Compound, Case, Theory, Remark, Result
"a-InGaZnO4 (low density, 5.53 g/cc)", "O atom (bonded to 1 In, 1 Ga and 2 Zn; 3.05 Å from the defect) at interstitial H (charge +1; as a hydroxyl; nearest metals Ga at 2.5 Å, In at 2.7 Å, In at 2.7 Å, In at 2.8 Å and Zn at 3.1 Å)", r2SCAN, such values missed their lab check; a learned potential made the glass, C_Q (e²qQ/h) of ¹⁷O -2.68 MHz; asymmetry parameter η of the electric field gradient tensor 0.66
amorphous oxide with a metal composition of In:Ga:Zn = 1:3:6, "Zn atom (bonded to 4 O at 1.90 to 2.17 Å), pristine structure from quench run 1", LAK on r²SCAN geometries, such values missed their lab check; a learned potential made the glass, ⁶⁷Zn NQCC (C_Q) 28.0 MHz